DFT results

crystal & case & functional & remark & result \\
\hline
a-HfO$_2$ with an OH site density of 6.7 sites/nm² & reaction Hf(NMe2)4 → HfC8H24N4(H)* (in which the surface's O-H bond parts, with what it took from the surface in brackets; Hf(NMe2)4 = tetrakis(dimethylamido)hafnium) at a full inhibitor layer of phenylphosphonic acid (bound by PhPO3H2 + OH* → PC6H5O3* + H* + H2O; 3.3 per nm²), less one molecule per cell,, 1.19 nm² surface unit cell, gas-phase pressure of 10 Pa & transition-state theory on rev-vdW-DF2//r²SCAN+rVV10 & not checked against measurements; from a constrained structure, not a true saddle; one patch of a glass that a learned potential made; the product can fall back, so it assumes a further step that takes 1 s; the top may be a constrained point on the way into the layer; with estimated vibrations & common logarithm of the net per-site reaction rate in s⁻¹ at 150 °C, competition from other reactions ignored -12.3; common logarithm of the net per-site reaction rate in s⁻¹ at 250 °C, competition from other reactions ignored -13.9; common logarithm of the net per-site reaction rate in s⁻¹ at 350 °C, competition from other reactions ignored -15.0 \\
bare TiN(100) & reaction Ru(chd)(CO)3 → Ru(chd)(CO)2* + CO* (Ru(chd)(CO)3 = tricarbonyl(1,3-cyclohexadiene)ruthenium) at a full inhibitor layer of trimethoxy(propyl)silane (bound by Si(nPr)(OMe)3 → SiC5H13O2* + CH3O*; 1.7 per nm²), less one molecule per cell,, 1.78 nm² cell & optB88-vdW//r²SCAN+rVV10 & not checked against measurements & E$_{TS}$ relative to the separated reactants -0.40 eV; ΔE‡ (from the adsorbed state) 0.64 eV; change in transition-state energy on inhibition, inhibited minus uninhibited, most favourable site on each surface 0.35 eV; ΔE$_{rxn}$ (separated reactants → adsorbed products) -0.79 eV \\